Calculated properties

- Fr2SnAs2S6 (P-3m1, No. 164): r²SCAN+rVV10 electrons per atom (filled shells, Sn 5s) 1.2, band centre from the valence band top (filled shells, Sn 5s) -8.11 eV, electrons per atom (filled shells, Sn 5p) 2.0, electrons per atom (filled shells, As 4s) 1.7, band centre from the valence band top (filled shells, As 4s) -10.70 eV, electrons per atom (filled shells, As 4p) 2.8
- Ba-Ag-Sn compound Ba8Ag2Sn (P1, No. 1): r²SCAN electrons per atom (filled shells, Ba 5p) 6.0, band centre from the Fermi level (filled shells, Ba 5p) -14.55 eV, electrons per atom (filled shells, Ag 4d) 9.9, band centre from the Fermi level (filled shells, Ag 4d) -4.76 eV, electrons per atom (filled shells, Sn 5s) 1.8, band centre from the Fermi level (filled shells, Sn 5s) -6.58 eV
- C8H20N2O9 (C2/c, No. 15): r²SCAN+rVV10 electrons per atom (filled shells, N 2p) 4.0, band centre from the valence band top (filled shells, N 2p) -6.69 eV
- barium nickel ruthenium oxide Ba2NiRuO6 (R-3m, No. 166): r²SCAN+U electrons per atom (filled shells, O 2p) 5.1, band centre from the Fermi level (filled shells, O 2p) -2.83 eV